compound & space group & case & functional & remark & result \\
\hline
BiSbSe$_{3}$ & #160 & 2D form, 2L & r2SCAN & doubtful & ionization potential 5.46 eV \\
Al$_{3}$AsP$_{2}$ & #1 & - & PBE & - & unit-cell parameter a 3.947 Å; lattice constant b 6.832 Å; lattice constant c 10.43 Å \\
ZrTi2N3 & P-3m1 & Bi substituting for Zr, 1 in 4 & vdW-DF2 & - & density of states within about 0.4 eV of the Fermi energy 0.391 states/eV per atom \\
ordered Ta$_{0.5}$Nb$_{0.5}$P(100) slab & #44 & film 6.6 angstroms in thickness & PBE & doubtful: it includes the strain energy of another functional's geometry & specific surface energy 2.68 J m-2 \\
Fe$_{3}$Re & - & (0001)-oriented film, ~10 Å slab cut parallel to {0001} of the hexagonal parent structure, with Os occupying the outermost Fe sites & PBE & doubtful & calculated band gap E$_{g}$ 0.00 eV \\
SnGeSeTe & R3m & (11-20) surface, 4.2 Å film & LDA & - & electron affinity χ 4.01 eV \\
Al$_{2}$Pd(311) slab & #225 & film 8.9 angstroms in thickness & PET-MAD-S 1.6 (machine-learned potential) & - & specific surface energy 1.69 J m-2 \\
trirutile MgO$_{6}$Sb$_{2}$(100) slab & - & film 7.1 angstroms in thickness & r2SCAN & - & mean NN distance 1.947 Å; vertical distance between the film's topmost and bottommost nuclei 6.869 Å; shortest interatomic distance d$_{min}$ 1.861 Å \\
Co$_{3}$Ta & - & (0001)-oriented film, approx. thickness 10 Å, Al instead of the outermost Co & PBE & - & density of states within about 0.2 eV of the Fermi energy 0.703 states/eV per atom; spin polarization ratio near the Fermi energy -24.73 %; max. atomic spin moment m$_{s}$ 0.351 μ_B \\
B1 NZr(001) slab & - & film 4.6 angstroms in thickness & PBEsol & - & mean NN distance 2.206 Å; vertical distance between the film's topmost and bottommost nuclei 2.296 Å; shortest interatomic distance d$_{min}$ 2.206 Å \\
GeSi$_{2}$ & #12 & $\mathrm{V_{Si}}^{0}$ defect (next to 2 Ge and 2 Si), Ge-rich environment, 36 atoms per supercell & PBE & - & formation energy 2.98 eV \\
Co$_{2}$Fe$_{3}$Ni & #10 & - & r2SCAN & - & density of states within about 0.4 eV of the Fermi energy 0.648 states/eV per atom; spin polarization ratio near the Fermi energy -62.59 %; max. atomic spin moment m$_{s}$ 2.958 μ_B \\
Ni$_{2}$Pt(001) slab & #10 & film 6.3 angstroms in thickness & vdW-DF-cx & - & magnetic moment 0.59 μB per atom \\
ε-InSe & - & 2D form, 2L & LDA & doubtful & harmonic average of the effective mass of holes over crystal directions 2.143 m_0 \\
GeO$_{8}$Si$_{2}$Sn & #12 & $\mathrm{Ge_{Si}}^{0}$ defect, pure-element reservoirs, 36-atom supercell & MACE-MPA-0 (machine-learned potential) & - & formation energy 2.75 eV \\
Ni4MnAl3 & Im-3m & - & SevenNet-l3i5 (machine-learned potential) & not the ground state & E$_{f}$ -0.52 eV/atom \\